Simulation summary

B3LYP-D4/C-PCM with no outer waters gives aqueous [Ga(C6H4O2)2(H2O)]⁻ (trigonal bipyramidal, singlet, ligand bound by 4 phenolic O; ligand, in any protonation state: catecholate) a shortest bond length from Ga to the ligand's phenolic O of 1.910 Å, a longest bond length from Ga to the ligand's phenolic O of 1.938 Å and a bond length from Ga to water of 2.054 Å.